DFT results

dried amorphous SiO2, with strained, exposed Si and 1.4 free OH per nm², band of the bend of OH bonded to Si (one mode per cell) at the reacting site before the step O-H* + SiMe3(NMe2) → O-SiMe3* + HNMe2, 1.5 nm² cell
functional: r2SCAN+rVV10
remark: not checked against measurements; one small patch, and a learned potential made the glass
out-of-plane IR intensity per cell: 54 km/mol